amorphous indium gallium zinc oxide with an atomic ratio of In:Ga:Zn = 2:1:1, In atom (neighbours O at 2.05, 2.07, 2.11 and 2.31 Å; H at 1.88 Å; nearest metal Ga at 3.12 Å; 1.88 Å from the defect) at an O vacancy holding one H (charge +1; as H on metal; the missing O was bonded to 4 In; nearest metals In at 2.0 Å, In at 2.3 Å, In at 2.5 Å, In at 2.7 Å and In at 3.6 Å) / HSE06 ΔSCF on r2SCAN geometries (remark: not checked against measurements; a learned potential made the glass; without the cell's charged background, about 0.2 eV higher per unit of positive charge) / In 3d core-level binding energy shift relative to the In average in the defect-free film: 0.14 eV
non-crystalline In₂O₃, In atom (with a share of the trapped electrons; neighbours O at 2.09, 2.14, 2.14 and 2.28 Å; nearest metal In at 3.08 Å; 1.81 Å from the defect) at an O vacancy holding one H (charge -1; as H on metal; the missing O was bonded to 3 In; nearest metals In at 1.8 Å, In at 1.9 Å, In at 2.2 Å, In at 3.5 Å and In at 3.5 Å) / r2SCAN ΔSCF (remark: not checked against measurements; a learned potential made the glass; it may ionize in a larger cell; metals trap two of the electrons, and in HSE06 such forms are almost never as stable as charge +1; without the cell's charged background, about 0.2 eV higher per unit of positive charge) / In 3d core-level binding energy shift relative to the In average in the defect-free film: -0.21 eV
amorphous InGaZnO₄ with a low mass density of 5.24 g cm⁻³, In atom (neighbours O at 2.10, 2.12, 2.13, 2.13 and 2.20 Å; nearest metal Ga at 2.91 Å; 2.89 Å from the defect) at interstitial H (charge +1; as a hydroxyl; nearest metals In at 2.6 Å, In at 2.6 Å, In at 2.9 Å, Ga at 3.1 Å and In at 3.1 Å) / LAK ΔSCF on r2SCAN geometries (remark: not checked against measurements; a learned potential made the glass; without the cell's charged background, about 0.2 eV higher per unit of positive charge) / In 3d core-level binding energy shift relative to the In average in the defect-free film: 0.31 eV
amorphous indium gallium zinc oxide with an atomic ratio of In:Ga:Zn = 2:2:1, random atom, defects: none / HSE06 ΔSCF on r2SCAN geometries (remark: not checked against measurements; a learned potential made the glass) / In 3d BE shift vs. the defect-free film's In mean (average of 16 sites): 0.00 eV / XPS binding-energy shift of In 3d from the indium average in the defect-free film (lowest value among 16 sites): -0.46 eV / shift in In 3d core-electron binding energy (ΔCEBE) from the In average of the film without defects, maximum of 16 sites: 0.53 eV / 1σ of the In 3d CLS (N = 16 sites): 0.29 eV / site-averaged In 3d CLS in 5-fold oxygen coordination (4 sites, site BE minus mean In BE in the defect-free film): 0.28 eV / site-averaged In 3d CLS in 6-fold oxygen coordination (12 sites, site BE minus mean In BE in the defect-free film): -0.10 eV
amorphous In-Ga-Zn oxide (In:Ga:Zn = 5:1:6), In atom (with a share of the trapped electrons; neighbours O at 2.09, 2.12, 2.19 and 2.25 Å; nearest metal Zn at 3.02 Å; 2.27 Å from the defect) at an O vacancy (charge 0; the missing O was bonded to 2 In and 2 Zn; nearest metals Zn at 2.1 Å, In at 2.3 Å, Zn at 2.3 Å, In at 2.5 Å and Zn at 2.9 Å) / r2SCAN ΔSCF (remark: not checked against measurements; a learned potential made the glass; it may ionize in a larger cell) / In 3d core-level binding energy shift relative to the In average in the defect-free film: -0.68 eV
amorphous In-Ga-Zn oxide (In:Ga:Zn = 1:2:1), In atom (with a share of the trapped electrons; neighbours O at 2.10, 2.17, 2.38 and 2.42 Å; nearest metal In at 2.81 Å; 3.99 Å from the defect) at interstitial H (charge -1; as a hydroxyl; nearest metals Zn at 2.3 Å, Zn at 2.4 Å, Ga at 2.5 Å, In at 2.7 Å and In at 3.0 Å) / LAK ΔSCF on r2SCAN geometries (remark: not checked against measurements; a learned potential made the glass; metals trap two of the electrons, and in HSE06 such forms are almost never as stable as charge +1; without the cell's charged background, about 0.2 eV higher per unit of positive charge) / In 3d core-level binding energy shift relative to the In average in the defect-free film: -0.46 eV
amorphous indium gallium zinc oxide with an atomic ratio of In:Ga:Zn = 5:1:3, In atom (with a share of the trapped electrons; neighbours O at 2.12, 2.13, 2.14 and 2.19 Å; nearest metal In at 3.02 Å; 1.69 Å from the defect) at an O vacancy (charge 0; the missing O was bonded to 4 In; nearest metals In at 1.7 Å, In at 1.9 Å, In at 2.1 Å, In at 2.6 Å and Zn at 3.2 Å) / LAK ΔSCF on r2SCAN geometries (remark: not checked against measurements; a learned potential made the glass; it may ionize in a larger cell) / In 3d core-level binding energy shift relative to the In average in the defect-free film: -0.42 eV
amorphous indium gallium zinc oxide with an atomic ratio of In:Ga:Zn = 3:1:2, In atom (with a share of the trapped electrons; neighbours O at 2.15, 2.27, 2.36 and 2.39 Å; nearest metal Zn at 2.91 Å; 2.65 Å from the defect) at interstitial H (charge -1; as a hydroxyl; nearest metals Zn at 2.3 Å, Zn at 2.5 Å, In at 2.6 Å, In at 2.6 Å and In at 2.9 Å) / HSE06 ΔSCF on r2SCAN geometries (remark: not checked against measurements; a learned potential made the glass; it may ionize in a larger cell; metals trap two of the electrons, and in HSE06 such forms are almost never as stable as charge +1; without the cell's charged background, about 0.2 eV higher per unit of positive charge) / In 3d core-level binding energy shift relative to the In average in the defect-free film: -0.40 eV